Computed values

Within HSE06 hybrid DFT, Sr2IrBiO6 [P-1] (remark: not the ground state) is found to have a total magnetic moment per atom of 0.20 μB per atom. Within HSE06 hybrid DFT, In2Zn2CdO6 [R3m] (+1.5% biaxial strain parallel to (11-20)) is found to have a cell volume per atom of 13.7 Å³/atom. Within r2SCAN meta-GGA, Al7P3As3Sb [R3m] is found to have a CBM effective mass of 0.34 m₀. Within DFT (PBEsol), V2W3C5 [P-6m2] is found to have a cell volume per atom of 9.8 Å³/atom. NbTiC [R-3m] was studied in r2SCAN meta-GGA, where its length of lattice vector a equals 3.112 angstrom, its lattice constant c equals 29.41 angstrom, its density equals 6.170 g/cm³ and its nearest-neighbor distance averaged over all atoms equals 2.130 angstrom. B3Al2N3P2 [R3m] was studied in HSE06 hybrid DFT, where its cell volume per atom equals 10.1 Å³/atom. Within r2SCAN+rVV10, WTe3Se8 [R-3m] (under 2 GPa) is found to have a minimum optical phonon frequency ω_min at the Γ point (imaginary modes negative) of 51.05 cm-1. orthorhombic CuSrO2 (under 7.5 GPa) was studied in optB88-vdW, where its density of states within about 0.2 eV of the Fermi energy equals 0.173 states/eV per atom. Hg6SeTe5 [P-4m2] was studied in HSE06 hybrid DFT, where its calculated electronic band gap equals 0.00 eV. BeCdSSe [Pmc21] was studied in r2SCAN meta-GGA, where its directionally averaged hole effective mass (harmonic mean) equals 0.480 m₀. Within PBEsol+DMFT, γ′-Co3Ta is found to have a largest paramagnetic-state d-shell local moment at long times of 0.218 μB, a largest instantaneous d-shell moment m_inst of 1.439 μB and a mass enhancement factor of 1.488. ZrCu4S4 [I-42m] (-0.8% biaxial strain parallel to (110)) was studied in r2SCAN meta-GGA, where its length of lattice vector a equals 5.540 angstrom, its lattice constant c equals 10.66 angstrom, its density equals 4.810 g/cm³, its nearest-neighbor distance averaged over all atoms equals 2.310 angstrom, its minimum distance from Zr to its nearest neighbors equals 2.395 angstrom and its longest Zr bond length in the first coordination shell equals 2.404 angstrom.